At the HISS level, a Ga dangling bond (backed by three N) with added OH near the interface of SiO2 on the polar faces of GaN (0.7 Å into the GaN from interface 1, the Ga face, (0001), of GaN against SiO2) (remark: one site in one model; shallow levels aren't counted; a lower structure may be missing; the passivant also bonds to other atoms; the defect moves or rebonds away from this site) shows a stable charge with the Fermi level at the VBM of GaN of 2 e and a stable charge with the Fermi level at the CBM of GaN of 0.00 e.